DFT results

Pd2InBi3 (Amm2) | DFT (PBEsol) | theoretical bandgap energy: 0.00 eV
Ge1 Y1 (F-43m, cubic) | DFT (PBEsol) | theoretical bandgap energy: 0.00 eV; vs experiment: Ge1 Y1 (Cmcm): band gap = 0 eV (metallic, no gap)
Cd1 Cl12 Cs4 In2 (R-3m, rhombohedral), lattice fixed to that of Cs4CdBi2Cl12 | B3LYP | theoretical bandgap energy: 3.34 eV
Bi1 Na1 O6 Sn2 (P4/mmm, tetragonal) | r2SCAN meta-GGA | theoretical bandgap energy: 2.61 eV
Y12TlSn3 (P4/mmm) | optB88-vdW | theoretical bandgap energy: 0.00 eV
CdHgZn2Te4 (Amm2), Cm order with 46% unlike pairs | CAM-B3LYP | theoretical bandgap energy: 3.59 eV
Ca4 Sn1 Te5 (I4/mmm, tetragonal) | TASK | theoretical bandgap energy: 1.25 eV
PtAgCu2 (P2/m) | WC | theoretical bandgap energy: 0.00 eV
TiTe (titanium monotelluride) (P-6m2, hexagonal), lattice fixed to that of ZrTe | WC | theoretical bandgap energy: 0.00 eV
Co6 Ni4 Pd1 Pt3 (P1, triclinic) | r2SCAN meta-GGA | theoretical bandgap energy: 0.00 eV
Cu4Zn2SnGeSe8 (C2) | TPSSh | theoretical bandgap energy: 0.71 eV
Cu2Al2SSe3 (P1) | AM05 | theoretical bandgap energy: 1.36 eV
WC-type tungsten mononitride, uniaxial [0001] strain of +4.5% | HSE06 hybrid DFT | theoretical bandgap energy: 0.00 eV
CaYB2O6 (R-3) | BLYP | theoretical bandgap energy: 0.00 eV
Ag3 Hf1 Na1 Te4 (P-43m, cubic), uniaxial [001] strain of +1.6% | rev-vdW-DF2 | theoretical bandgap energy: 1.37 eV
ordered SnS0.75Te0.25 (Amm2, orthorhombic), +1.6% equibiaxial strain in (100), other strain components zero | r2SCAN meta-GGA | theoretical bandgap energy: 0.00 eV
C6H12S2 (P-1, triclinic) | rVV10 | theoretical bandgap energy: 2.08 eV
Mn1 Ru1 Zn4 (Immm, orthorhombic) | optB88-vdW (remark: not the ground state) | theoretical bandgap energy: 0.00 eV
ordered In0.75Ga0.25N (R-3m, rhombohedral), under an applied pressure of 2.5 GPa | DFT (PBEsol) | theoretical bandgap energy: 0.41 eV
Fe3 Mn1 Ni1 Pt1 (Pmm2, orthorhombic), under an applied pressure of 7.5 GPa | HSE12 | theoretical bandgap energy: 0.00 eV
wurtzite MgS (P63mc) | LDA+SOC | theoretical bandgap energy: 3.20 eV
Si7Ge2Sn5 (R3m), at 3 GPa | r2SCAN meta-GGA (remark: doubtful: the gap is so narrow that the bands may be crossed or inverted) | theoretical bandgap energy: 0.13 eV
alpha-NbO2 (I41/a), +0.5% biaxial strain in the (001) plane | r2SCAN meta-GGA | theoretical bandgap energy: 0.67 eV; vs experiment: unstrained NbO2 (I41/a): band gap = 0.88 eV
B1 Ge1 Li1 S4 (I-4, tetragonal), I-4 site ordering, fraction of unlike pairs = 100% | HSE06 hybrid DFT | theoretical bandgap energy: 3.72 eV